Crystal; Space group; Case; Method; Remark; Result
BaPbHf2(BO3)4; P-1, no. 2; -; r2SCAN; -; volume 12.7 Å³ per atom
stannite-type Ag2ZnSnS4; -; -; HSE06; -; "HSE06 minimum same-k energy spacing from the lowest conduction band to the next near the conduction band minimum (up to 5 eV) 2.07 eV; limited electron density-of-states effective mass (HSE06) 0.19 mₑ"
ordered Cd0.5Zn0.5S; I-42d, no. 122; -; r2SCAN+rVV10; -; "ρ 4.57 g cm⁻³; E_hull (compound itself excluded from the hull) 6 meV/atom; cohesive energy per atom 3.15 eV per atom"
CrThAsO6(11-20); P-31c, no. 163; -; r2SCAN+U; -; surface energy per unit area 1.42 J/m²
LiHg2GaSe4; I-42m, no. 121; -; HSE06+D3; -; calculated bandgap energy 1.47 eV
LiZn2SnO4; I-42m, no. 121; -; isotropic Eliashberg theory in PBEsol; -; isotropic Migdal–Eliashberg critical temperature 9.7 K
Fe3Te; P4/nmm, no. 129; -; PBEsol; -; "shear modulus of elasticity 39 GPa; Young's modulus of elasticity 91 GPa"
W2Se3S; P3m1; (01-13) surface; r2SCAN+rVV10; may be polar; surface energy per unit area 1.22 J/m²